monoclinic HfO₂ (#14), Fᵢ defect, spin state with total moment 1 μB for defect charge 0 and 0 μB for defect charge -1, metastable form of the defect at charge -1
functional: HSE06 hybrid DFT
remark: the host also self-traps holes; from an extrapolated curve; such barriers missed their lab check, and real ones can be far lower
classical capture barrier from the configuration-coordinate curves (hole capture at charge -1): 0.01 eV

low quartz (SiO₂), Al_Si–As_Si, charge -1, spin 1/2, about C1 symmetry, nucleus: O with 1 Si at 1.61 Å and 1 As at 1.84 Å, 1.84 Å from the atom with the most spin
functional: HSE06 hybrid DFT
remark: this charge is never the stable one
principal ¹⁷O hyperfine value (smallest in size): -98.2 MHz
principal ¹⁷O hyperfine value (middle in size): -98.6 MHz
principal ¹⁷O hyperfine value (largest in size): -209 MHz
core-polarization part of the isotropic ¹⁷O hyperfine coupling: 28.9 MHz

OH/H-terminated Si₀.₅Ge₀.₅(100) (OH on Si and H on Ge in each dimer, alternating sides of the row), etch step (*Ge)(*GeH)(*Si)Si(OH) + HF(g) + H2O(g) → (*Ge)(*GeH)(*Si)SiF + H2O(g) + H2O(g) (HF replacing OH, with H2O as the proton's relay), Si site with initial bond lengths Si–O 1.66 Å, Si–Si 2.36 Å, Si–Ge 2.40 and 2.47 Å, cleavage of the 1.66 Å bond, 1.22 nm² surface cell
functional: r2SCAN+rVV10
remark: its k-points omit Γ, so the gap may be too wide; one random arrangement of the alloy; the saddle covers only part of the step
calculated gap of the thin slab with its surface states (at the transition state): 1.46 eV

clean Mo(110), surface Mo atom (bonded to H and 10 Mo, and to C of the adsorbate; level with the adsorbate-free surface's top heavy atom; one of 2 alike) beside the adsorbed product of the step NMe2* → MeN=CH2* + H* (earlier: NMe2 is adsorbed alone), at a coverage of 0.89/nm²
functional: r2SCAN+rVV10
remark: the product may have lower forms
bond length Mo-H: 2.04 Å
shortest bond length Mo-Mo: 2.65 Å
longest bond length Mo-Mo: 3.20 Å
bond length Mo-C (to the adsorbate): 2.30 Å

fourth intermediate in the aqueous cleavage of the Si-N bond of Si(NH2)2F-NHSiH3 (a cluster model of silicon nitride) by H3PO4, 4 further explicit waters, etchant at 1 mol/L, associative path; at this point: adduct
functional: B3LYP-D4/C-PCM
Si-N distance (bond to the leaving group): 1.814 Å

a 3-layer stack of WSe2 in AbA BcB CbC stacking, sites lettered from the bottom, anions in capitals
functional: DFT-LDA
remark: not checked against measurements
valence band maximum relative to the vacuum above: -5.130 eV
conduction band minimum relative to the vacuum above: -4.048 eV

the third intermediate in the aqueous cleavage of the Ti-N bond of Ti(OH)3-NH2 (a cluster model of the oxidised surface of a nitride of Ti) by H2O2 (keeping its O-O bond), 3 further explicit waters, etchant at 1 mol/L, a path on which the metal first binds the new group; at this point: with the bond whole and a new group other than water on the metal
functional: ωB97M-V/SMD//B3LYP-D4
Ti-N Wiberg bond order (bond to the leaving group): 0.37
intrinsic atomic orbital charge on the central Ti: 1.46 e
intrinsic atomic orbital charge on the leaving N: -0.77 e

a single Mo adatom on W(110) with Sn in a quarter of its top layer
functional: DFT (PBEsol)
remark: the same calculation in r2SCAN+rVV10 missed its lab check on metal adatoms; the added element's arrangement is assumed
adsorption energy from the free atom (negative if bound): -5.379 eV